Computed values

* CH<sub>3</sub>CH* on Si-terminated NbSi<sub>2</sub>(10-12): r2SCAN+rVV10//rev-vdW-DF2 (remark: the same calculation in rev-vdW-DF2 missed its lab check) formation energy ΔE<sub>f</sub> with respect to gaseous CH<sub>4</sub> and H<sub>2</sub> 1.19 eV